Simulation summary

With r2SCAN+rVV10, we obtain for polar orthorhombic (Pca21) HfO2 with Y on 6.25% of the cation sites and compensating vacancies on 1.56% of the O sites ((111) film at +1% biaxial strain, one quasi-random Hf30Y2O63 cell, uniform polarization reversal with oxygen crossing the cation planes, through Pbcm) a volume per cation site (at the transition state) of 33.31 Å³ and a computed band gap (at the transition state) of 3.9 eV.
With PBEsol on r2SCAN geometries, we obtain for Cr impurity in zirconium (No. 194) (remark: the same calculation in r2SCAN missed its lab check on differences between solutes) an equilibrium activation energy of diffusion by vacancies, from its most stable site of 2.97 eV.
Calculations on a Zn atom (bonded to 4 O; 3.97 Å from the defect) at an O vacancy (charge +2; the missing O was bonded to 1 In, 1 Ga and 1 Zn; nearest metals Zn at 2.7 Å, Zn at 2.7 Å, Ga at 2.8 Å, In at 3.1 Å and Ga at 3.6 Å) in In-Ga-Zn oxide (amorphous, 2:1:2 metal atomic ratio) with HSE06 on r2SCAN geometries (remark: such values missed their lab check; a learned potential made the glass; includes a lasting rearrangement of the glass) yield a quadrupole coupling C_Q of ⁶⁷Zn of -14.0 MHz.
Calculations on a surface W atom (bonded to 10 W, and to C and Cu of the adsorbate; level with the adsorbate-free surface's top heavy atom) beside the adsorbed product of the step Cu(acac)2 → Cu(acac)* + acac* on bare W(110) (coverage 0.88 per nm²) with PBEsol ΔSCF on r2SCAN+rVV10 geometries (remark: its lab check passed, but had no case like this; the product may have lower forms) yield a core-level W 4f7/2 binding energy (from the Fermi level, calibrated to one measured line) of 31.21 eV and a core-level W 4f7/2 binding-energy shift (relative to the substrate's own line) of -0.18 eV.
With optB88-vdW on rev-vdW-DF2 geometries, we obtain for an ordered monolayer of the phosphonic acid C6H2F5O3P (R-PO(OH)2 → RPO3H* + ½ H2, R = pentafluorophenyl) on bare (111)-oriented silver surface (remark: not checked against measurements; a small difference, which magnifies errors) a reaction energy per added molecule (on going from 2.78 to 3.47 per nm², negative if favourable) of -2.5 eV and a reaction energy per added molecule (on going from 3.47 to 3.97 per nm², negative if favourable) of -2.0 eV.
Calculations on dissolved Ca in IrO2 (P42/mnm) (rich limits set by the pure elements or spontaneous vacancies, ignoring other compounds) with optB86b-vdW on r2SCAN geometries (remark: the same calculation in r2SCAN missed its lab check; this route is in doubt) yield an equilibrium activation energy of diffusion by Ir vacancies, from its most stable site (Ir-rich) of 7.44 eV and an equilibrium activation energy of diffusion by Ir vacancies, from its most stable site (O-rich) of 4.60 eV.
Calculations on boron arsenide (No. 216) (under a constant hydrostatic pressure of 8 GPa, in shear on (111) along [11-2], other stresses relaxed, stress and strain counted from the hydrostatic state) with DFT-r2SCAN (remark: not checked against measurements; another distortion may set in much earlier) yield an ideal shear strength (first peak of the true stress) of 21.8 GPa and an engineering shear strain at the peak stress of 49 %.
Calculations on the N(O)-Hf(Zr) complex in m-zirconium oxide (charge 0, spin 1/2, on the O site with 3 Zr at a mean 2.09 Å, about C1 symmetry, nucleus: O with 3 Zr at 2.05 to 2.15 Å, 2.83 Å from the atom with the most spin) with r2SCAN on HSE06 geometries (remark: this charge is never the stable one) yield a net spin on the atom (in its Voronoi cell) of 0.029 electrons.
With DD-PBE0 on HSE06 geometries, we obtain for the Cr(Ti) defect in rutile titania (charge +1, spin 1/2, about C1 symmetry, nucleus: Cr with 6 O at 1.62 to 2.25 Å, part of the defect and with the most spin) (remark: not checked against measurements) a quadrupole coupling eQVzz/h of ⁵³Cr of -38.1 MHz.
Calculations on an O atom (neighbours Zn at 1.87 Å (which has 4 O), In at 2.00 Å (4 O), In at 2.16 Å (6 O)) in amorphous InGaZnO4 of low density (5.24 g/cm³) (defect-free, quenched sample 7, 1 eV broadening, energy scale calibrated to ZnO's measured peak) with r2SCAN with half a core hole (remark: not checked against measurements; a learned potential made the glass) yield a peak cross-section of the O K-edge absorption (1st of 4 peaks) of 0.52 Mb, a peak cross-section of the O K-edge absorption (2nd of 4 peaks) of 0.86 Mb, a peak cross-section of the O K-edge absorption (3rd of 4 peaks) of 0.96 Mb and a peak cross-section of the O K-edge absorption (4th of 4 peaks) of 0.47 Mb.
With r2SCAN+rVV10 on rescaled r2SCAN geometries, we obtain for the bound vacancy–phosphorus pair in aluminum (No. 225) (P next to 12 Al, including the vacancy's formation, P taken from P2 gas) (remark: not checked against measurements) a solution energy (without zero-point energy) of -0.46 eV and a solution energy (with zero-point energy from r2SCAN) of -0.48 eV.
Calculations on the reactant complex (RC) for the ligand-exchange reaction Al(C2H5)(CH3)2 + Zn(C2H5)2 → Al(C2H5)2(CH3) + Zn(C2H5)(CH3) in the gas phase (singlet) with PBE0-D3(BJ)//ωB97X-D3(BJ) (remark: not checked against measurements) yield an enthalpy at 298 K relative to the separated reactants of -46.7 kJ/mol.
Calculations on the Sb(Si) defect in silicon (charge +1) with HSE06 (partly with r2SCAN force constants) + T-matrix (remark: not checked against measurements) yield a lowest resonant phonon-scattering frequency (sharp or broad, from the scattering phase shifts) of 2.9 THz.
With DD-PBE0 on HSE06 geometries, we obtain for the Ga(Al)-C(N) complex in aluminum nitride (charge +1, spin 1, about C1 symmetry, nucleus: Al with 3 N at 1.85 to 1.89 Å and 1 C at 1.98 Å, 1.98 Å from the atom with the most spin) a quadrupole coupling eQVzz/h of ²⁷Al of -4.34 MHz and a net spin on the atom (in its Voronoi cell) of 0.015 electrons.
Calculations on P-4m2 GaAlAs2 doped with 1.4×10²¹ cm⁻³ Si (12.5% of the Ga sites) (ordered alloy, periodic array of neutral dopants, at the undoped r2SCAN lattice, no spin-orbit coupling) with LAK on r2SCAN geometries (remark: the same calculation in HSE06 missed its lab check; the sampled k-points may miss some valleys) yield a Fermi level above the valence band edge of 2.174 eV, a rise of the absorption edge of 0.241 eV, an optical effective mass of the electrons of 0.387 m_e and a unscreened plasma energy of 2.21 eV.
With LAK on r2SCAN geometries, we obtain for an O atom (bonded to 2 In and 1 Ga; 3.63 Å from the defect) at an O vacancy with one H 2.5 Å away (charge -1; as H on metal; the missing O was bonded to 2 In, 1 Ga and 1 Zn; the metals nearest to the vacant site are In at 1.6 Å, Ga at 1.7 Å, Zn at 2.3 Å, In at 2.6 Å and In at 3.5 Å) in amorphous In-Ga-Zn oxide (In:Ga:Zn = 2:3:1) (remark: such values missed their lab check; a learned potential made the glass; metals trap two of the electrons, and in HSE06 such forms are almost never as stable as charge +1) a quadrupole coupling C_Q of ¹⁷O of 5.30 MHz.